We ran HSE06 on Br on Sb's site in zinc-blende GaSb in F-43m (with the pure elements as reservoirs) (remark: an unsure finite-size correction; not converged with the cell's size; not checked against measurements) and found that its formation energy (charge 0, Fermi level at VBM) is 1.70 eV.
We ran PBEsol on carbon adsorbed on Cu(111) at a coverage of 0.25 monolayer (remark: the added element's arrangement is assumed) and found that its WF is 5.7 eV.